Calculated properties

In₃BiTe (P2₁/m, No. 11); r²SCAN+rVV10; density 7.10 g/cm³; energy above competing phases 81 meV/atom; cohesive energy 2.71 eV/atom; states at Fermi level 0.02 per eV per atom
Zr₂O (Imma, No. 74); r²SCAN; density 6.85 g/cm³; cohesive energy 6.66 eV/atom; states at Fermi level 0.252 per eV per atom
Cu27Se16 (P2), (101) surface; r²SCAN (remark: perhaps lowered by a distortion); surface energy 0.32 J/m²
Ta (P2/m, No. 10); r²SCAN; formation energy 0.04 eV per atom
Ti₄Ta₂Sn₃C₄ (P-6m2, No. 187); LDA; shear modulus 108 GPa; Young's modulus 269 GPa
CsZr₁₆Se₁₈ (Pmm2, No. 25); r²SCAN; volume 22.2 Å³ per atom
ZnO (F-43m); r²SCAN+rVV10; density-of-states mass of the electrons 0.18 mₑ; density-of-states mass of the holes 3.93 mₑ; electron mass in the lightest direction 0.19 mₑ; electron mass in the heaviest direction 0.19 mₑ; distance from the electrons' edge to the other spin's 0.00 eV; holes' least distance to the next band, among the states near their edge 0.00 eV [experimental value: ZnO (P63mc): electron mass = 0.28 m_e (density-of-states)]
CrPaO₅ (P2₁/c, No. 14); r²SCAN; net magnetic moment 0.00 μB per atom
SiO₂ (C2/c, No. 15), (100) surface plane; r²SCAN; ionization potential 7.46 eV [experimental value: SiO2 (amorphous): ionisation energy = 9.4 eV]
Ir2GeSb (P21/m), (101) surface; r²SCAN; surface energy 1.45 J/m²
Pt₂₇Cu₅ (I4/mmm, No. 139), (110) surface plane; r²SCAN; surface energy 2.05 J/m²
NbPo₂ (C2/m, No. 12); r²SCAN+rVV10; formation energy -0.25 eV per atom
PbZn8Be23Te32 (P-42m); r²SCAN; density 5.27 g/cm³; energy above competing phases 46 meV/atom; cohesive energy 3.17 eV/atom
Li₆O₂Te (Fmmm, No. 69), spin-paired calculation; HSE06; theoretical least direct gap 2.85 eV; density 2.56 g/cm³
trigonal BaSi₂ (P-3m1, No. 164); r²SCAN+rVV10; density 4.25 g/cm³; energy above competing phases 12 meV/atom; cohesive energy 4.41 eV/atom; states at Fermi level 0.28 per eV per atom [experimental value: density = 4.26 g/cm³ (high-pressure form, EuGe2 type)]
AgCu₂PS₄ (Pmn2₁, No. 31), Cu-site Ni; the study of a defect (r²SCAN, against HSE06's band edges); defect's formation energy in mid-gap, under the growth that favours it 0.62 eV
Mg₈Al₁₁Sn₈As₂₇ (I-4, No. 82), Al-site Ge; a hydrogen-like model (on r²SCAN+rVV10's band mass) (remark: a hydrogen-like estimate); Ge's donor level below the conduction-band bottom 0.01 eV; defect's deepest level, from the nearer band edge 0.01 eV
Mg₆V₂O₉ (P-31m, No. 162); HSE06; theoretical band gap 2.86 eV
InNbBO₃N (P3, No. 143); r²SCAN; bulk modulus 40 GPa
Ba₃₂Ga₁₂O (P1, No. 1), (301) surface plane; RPBE (remark: relaxed again to a volume 13% larger than its try's); adsorption energy of N by RPBE -1.23 eV
monoclinic Gd₂MoO₆; r²SCAN+rVV10; bulk modulus 125 GPa
Cs₂ZnTiS₄ (Fddd, No. 70); r²SCAN; volume 31.4 Å³ per atom
rock-salt BaTe (Fm-3m), (100) surface; the study of adsorption in HSE06 (starting from r²SCAN+rVV10's structures); adsorption energy of O by HSE06 1.61 eV; adsorption energy of S by HSE06 0.37 eV; adsorption energy of O less that of S by HSE06 1.23 eV
HfTa2Ir2CuInSn2 (Imm2), (101) surface; r²SCAN (remark: may be polar); surface energy 1.91 J/m²
Hf₃Zr₂Hg₄C₄ (R-3m, No. 166); r²SCAN; volume 16.7 Å³ per atom
GdAg7NbV7O8F32 (P1); r²SCANh; density 4.74 g/cm³; energy above competing phases 24 meV/atom
NaTb₂Mg₂Zr₄B₁₀ (P-3m1, No. 164); r²SCAN+rVV10; share of the equilibrium shape on its main form of face 64 %; elongation of the equilibrium shape 1
Ba₂Cr₂Ti₄O₁₃ (C2/m, No. 12); HSE06; largest atomic moment 2.39 μB; magnetisation 0.00 T; lead of parallel spins over the best other order -7 meV per magnetic atom
Ba₅Pt₂Ga₂O₅ (I4/mmm, No. 139); GGA-PBEsol; formation energy -2.02 eV per atom
L12 HfPt₃, (211) surface plane; r²SCAN; surface energy 2.32 J/m²
Ir₃Be₂Al (P-3m1, No. 164), (10-12) surface plane; r²SCAN; surface energy 2.67 J/m²
zinc-blende ScP; r²SCAN; density 2.43 g/cm³; cohesive energy 4.86 eV/atom [experimental value: ScP (Fm-3m): density = 3.28 g/cm³ (X-ray), cohesive energy = 1062 kJ/mol (heats of formation)]